Task: estimate the PBE result for hexagonal LiZnSb.
Answer: volume per atom 21 Å^3/atom